Calculated properties

Within r2SCAN+rVV10, Te3O7 [No. 2] is found to have a lowest optical phonon frequency of 77 cm^-1, a wavenumber of the highest vibrational mode at the Brillouin zone center with TO–LO splitting of 854 cm^-1 and a combined spectral width of the hyperbolic regions of 538 cm^-1.